Simulation summary

NiTa₄Si (#124) / DFT-r2SCAN / absorption cross section per unit volume of a small sphere in water from 400 to 700 nm 11 μm²/μm³ / absorption cross section per unit volume of a small sphere in water from 700 to 1350 nm 3.8 μm²/μm³
AgLa₂O₂ (#139) / DFT-r2SCAN / absorption cross section per unit volume of a small sphere in water from 400 to 700 nm 15 μm²/μm³ / absorption cross section per unit volume of a small sphere in water from 700 to 1350 nm 18 μm²/μm³